Calculated properties

Q: What does r2SCAN+rVV10 give for the reaction GaEt3 → GaEt2* + Et* (dissociative adsorption) on clean Si(100) p(2×2) with buckled dimers (A_cell = 1.18 nm²) (remark: this method missed its lab check on barriers; no saddle was found; the barrier from the intact adsorbed state is unknown)?
A: The activation barrier (from the start of the path) is 0.00 eV.

Task: estimate the ωB97M-V//r2SCAN+rVV10 result for the ligand transfer F* + Si(CH3)3(NMe2) → NMe2* + SiF(CH3)3, which hands NMe2 to the added Al atom (originally bonded to 5 F) on α-AlF3(01-12) with one added AlF3 unit (1.92 nm² cell) (remark: r2SCAN+rVV10 missed its lab check on barriers).
Answer: activation barrier (from the adsorbed state) 1.38 eV, transition-state energy (relative to the separated reactants) -0.12 eV and reverse barrier (from the adsorbed state) 0.89 eV

Q: What does r2SCAN+rVV10 give for the etch step (*CH2)(*O)2SiF + H(g) → (*CH2)(*O)SiHF + *O• (H• breaking the Si-O back bond, from the Si side; CH2 in place of one of the site's O neighbours) on α-cristobalite SiO2(101) slab terminated by 4.9 single Si–OH groups per nm² of surface (A_cell = 1.63 nm²) (remark: this method missed its lab check on barriers; a lower path may exist; semilocal DFT tends to lower or remove radicals' barriers; the saddle may be that of another motion)?
A: The activation barrier (from the adsorbed state) is 2.10 eV, the transition-state energy (relative to the separated reactants) is 2.01 eV, the reverse barrier is 0.05 eV and the overall barrier (largest rise from any state to a later one) is 2.10 eV.

Q: What does rev-vdW-DF2//r2SCAN+rVV10 give for the reaction F* + H* → HF(g) (recombinative desorption) at the two atoms of one dimer (Si-F and Ge-H) on otherwise Cl-terminated Si(001)-(2×1) (A_cell = 2.36 nm²) (remark: r2SCAN+rVV10 missed its lab check on barriers)?
A: The activation barrier is 2.23 eV, the reverse barrier (from the adsorbed products) is 0.10 eV and the overall barrier (largest rise from any state to a later one, desorption included) is 2.46 eV.

Task: estimate the ωB97M-V//r2SCAN+rVV10 result for the reaction N-H* + Cu(acac)2 → N-Cu(acac)* + Hacac (first ligand exchange) on β-Si3N4(0001) substrate with reactive-site densities of 6.0 NH2/nm² and 6.0 NH/nm² (in-plane supercell area 1.50 nm²) (remark: r2SCAN+rVV10 missed its lab check on barriers; a higher saddle may lie on the way; the saddle covers only a later part of the step).
Answer: activation barrier (from the adsorbed state) 0.93 eV, transition-state energy (relative to the separated reactants) -0.26 eV and overall barrier (largest rise from any state to a later one, desorption included) 1.72 eV

Task: estimate the HSE06-D3(BJ)//r2SCAN+rVV10 result for the etch step *TiCl2 + HCl(g) → *TiCl2-Cl + H (on 1 O), where Cl is shared with Ti (HCl splitting its H-Cl bond) on TiO2(110) (rutile, chlorinated, terminal Cl: 2.6 nm⁻², bridging Cl: 2.6 nm⁻²) (before the step, one Ti at the site has bonded neighbors O at 1.83, 1.84, 1.96, 2.01 Å and Cl at 2.47, 2.50 Å, simulation cell area 1.15 nm²) (remark: not checked against measurements; a higher saddle may lie on the way; includes the strain of a crowded layer; sensitive to the slab's thickness; the saddle covers only a later part of the step).
Answer: activation barrier (from the adsorbed state) 1.36 eV, transition-state energy (relative to the separated reactants) 0.67 eV and overall barrier (largest rise from any state to a later one) 1.36 eV

Task: estimate the rev-vdW-DF2//r2SCAN+rVV10 result for the etch step Br2(g) → Br (on a further Ge) + Br (on a further Ge), with the surface's Ge-Ge and Ge-Ge parted, and Ge-H formed (the first reaction of Br2 near the Ge-Ge back bond of (*Ge)GeBr3) on Ge(111) with a monolayer of H (one on each outermost Ge atom) (A_cell = 1.25 nm²) (remark: r2SCAN+rVV10 missed its lab check on barriers; a lower path may exist; another bond may react more easily).
Answer: activation barrier (from the adsorbed state) 0.60 eV, transition-state energy (relative to the separated reactants) 0.12 eV, reverse barrier 0.59 eV and overall barrier (largest rise from any state to a later one) 0.60 eV

Q: What does RPBE//r2SCAN+rVV10 give for the ligand transfer F* + HI → I* + HF, which hands I to the added Zr atom (originally bonded to 6 F) on β-ZrF4(100) with one added ZrF4 unit (1.54 nm² cell) (remark: r2SCAN+rVV10 missed its lab check on barriers)?
A: The activation barrier (from the adsorbed state) is 0.43 eV, the transition-state energy (relative to the separated reactants) is 0.54 eV, the reverse barrier (from the adsorbed products) is 0.16 eV and the overall barrier (largest rise from any state to a later one, desorption included) is 0.55 eV.

Task: estimate the r2SCAN+rVV10 result for the reaction N-H* + ZnEt2 → N-ZnEt* + C2H6 (first ligand exchange) on NH-terminated TiN(111) with NH at every N site of the next layer (in-plane supercell area 0.93 nm²) (remark: this method missed its lab check on barriers).
Answer: activation barrier (from the adsorbed state) 0.63 eV, transition-state energy (relative to the separated reactants) 0.03 eV, reverse barrier (from the adsorbed products) 1.85 eV and overall barrier (largest rise from any state to a later one, desorption included) 0.63 eV

Q: What does HSE06-D3(BJ)//r2SCAN+rVV10 give for the reaction OH* + H2O2 → OOH* + H2O (surface group's replacement) on OH-functionalized amorphous InGaZnO4 (6.9 groups/nm²) (A_cell = 1.16 nm²) (remark: not checked against measurements; a higher saddle may lie on the way; one patch of a glass that a learned potential made)?
A: The activation barrier (from the adsorbed state) is 0.75 eV, the transition-state energy (relative to the separated reactants) is -0.35 eV, the reverse barrier (from the adsorbed products) is 0.35 eV and the overall barrier (largest rise from any state to a later one, desorption included) is 1.13 eV.

Q: What does RPBE//r2SCAN+rVV10 give for the ligand transfer F* + SiHCl(CH3)2 → Cl* + SiHF(CH3)2, which hands Cl to a top Ca atom (originally bonded to 7 F) on (111) CaF2 (1.52 nm² slab cell) (remark: r2SCAN+rVV10 missed its lab check on barriers; a barrierless path may exist; a lower path may exist)?
A: The activation barrier (from the adsorbed state) is 0.92 eV, the transition-state energy (relative to the separated reactants) is 1.13 eV, the reverse barrier (from the adsorbed products) is 1.26 eV and the overall barrier (largest rise from any state to a later one, desorption included) is 1.13 eV.

Task: estimate the rev-vdW-DF2//r2SCAN+rVV10 result for the ligand transfer F* + Ga(NMe2)3 → NMe2* + GaF(NMe2)2, which hands NMe2 to a top La atom (originally bonded to 9 F) on (0001) LaF3 (1.33 nm² slab cell) (remark: r2SCAN+rVV10 missed its lab check on barriers; a higher saddle may lie on the way; a lower path may exist).
Answer: activation barrier (from the adsorbed state) 1.58 eV, transition-state energy (relative to the separated reactants) 0.13 eV, reverse barrier (from the adsorbed products) 0.18 eV and overall barrier (largest rise from any state to a later one, desorption included) 2.61 eV